Computed values

## AlB3N4 (space group P-6m2)
r2SCAN+rVV10 results
remark: doubtful: it includes the strain energy of another functional's geometry
heat of formation: -0.8 eV per atom

## Ti2W (space group Cmmm)
GGA-PBEsol results
heat of formation: 0.0 eV per atom

## NaSbS3 (space group R3c)
SevenNet-0+D3(BJ) (machine-learned potential) results
heat of formation: -0.4 eV per atom

## PrY (space group R-3m)
r²SCAN results
remark: not the ground state; doubtful: it includes the strain energy of another functional's geometry
heat of formation: 0.0 eV per atom

## LaGeSn (space group I-4m2)
MACE-MPA-0 (machine-learned potential) results
heat of formation: -0.6 eV per atom

## NiHfF6 (space group Fm-3m)
LDA results
remark: doubtful: it includes the strain energy of another functional's geometry
heat of formation: -3.2 eV per atom

## Sc2AlN3 (space group C2/c)
PET-OMat-S (machine-learned potential) results
heat of formation: -1.6 eV per atom

## HgBiO2 (space group C2/m)
MACE-MPA-0 (machine-learned potential) results
remark: doubtful: it includes the strain energy of another functional's geometry
heat of formation: -0.9 eV per atom

## CoZn5O6 (space group Cm)
GGA-PBE results
remark: not the ground state
heat of formation: -1.3 eV per atom

## Cu5HgSbO6 (space group P-31c)
TPSS results
remark: doubtful: it includes the strain energy of another functional's geometry
heat of formation: -0.6 eV per atom

## In3La (space group Pm-3m)
PBE+D3(BJ) results
remark: doubtful: it includes the strain energy of another functional's geometry
heat of formation: -0.5 eV per atom
measured: formation enthalpy = -49.94 kcal/mol (AuCu3 type, 298 K, DTA)

## GeSe (space group F-43m)
rev-vdW-DF2 results
heat of formation: 0.0 eV per atom
measured: GeSe (Pnma): formation enthalpy = -50.3 kJ/mol, or -0.261 eV/atom (298.15 K, fluorine combustion calorimetry)

## Ba3HfF10 (space group Pmmm)
SevenNet-0 (machine-learned potential) results
heat of formation: -3.8 eV per atom

## TiMoC (space group I-4m2)
GGA-PBE results
heat of formation: -0.4 eV per atom

## TiNbO4 (space group P21)
SevenNet-0 (machine-learned potential) results
heat of formation: -2.6 eV per atom

## Hg2SnS3 (space group P-3m1)
GGA-PBEsol results
heat of formation: -0.2 eV per atom

## beta-FeB (space group Pnma)
r²SCAN results
remark: doubtful: it includes the strain energy of another functional's geometry
heat of formation: 0.2 eV per atom
measured: formation enthalpy = -72.8 kJ/mol (orthorhombic, 298 K)

## CdMg4S3Se2 (space group R3m)
r²SCAN results
heat of formation: -1.4 eV per atom

## TaPbSe2 (space group P-6m2)
GGA-PBEsol results
heat of formation: -0.7 eV per atom

## HfTa2N3 (space group P-3m1)
TPSS results
remark: doubtful: it includes the strain energy of another functional's geometry
heat of formation: -1.2 eV per atom

## Ta5NbN6 (space group Pmm2)
PET-OMAD-S (machine-learned potential) results
heat of formation: -1.4 eV per atom

## BeTiCTe (space group I212121)
GGA-PBE results
remark: doubtful: it includes the strain energy of another functional's geometry
heat of formation: 0.0 eV per atom

## Y6ScInN8 (space group P2/m)
GGA-PBE results
heat of formation: -1.5 eV per atom

## PtIn2 (space group Fm-3m)
r²SCAN results
heat of formation: -0.6 eV per atom

## SnO2 (space group P42/nmc)
SCAN results
heat of formation: -1.8 eV per atom
measured: SnO2 (tetragonal, P42/mnm): formation enthalpy = -580.7 kJ/mol (298 K)

## HfSn2SiO8 (space group P3m1)
PW91 results
remark: doubtful: it includes the strain energy of another functional's geometry
heat of formation: -1.9 eV per atom

## Nb2W2CN (space group P4mm)
PET-OMat-S (machine-learned potential) results
heat of formation: -0.5 eV per atom

## In2B2N3As (space group P-6m2)
LDA results
heat of formation: 0.5 eV per atom

## TiMoSi2 (space group Pmm2)
GGA-PBE results
remark: doubtful: it includes the strain energy of another functional's geometry
heat of formation: -0.4 eV per atom

## MgCd2SnO4 (space group Amm2)
LDA results
remark: doubtful: it includes the strain energy of another functional's geometry
heat of formation: -1.6 eV per atom

## NbTi2Al6 (space group C222)
GGA-PBEsol results
heat of formation: -0.1 eV per atom

## SnWS4 (space group Cm)
optB86b-vdW results
remark: doubtful: it includes the strain energy of another functional's geometry
heat of formation: -0.5 eV per atom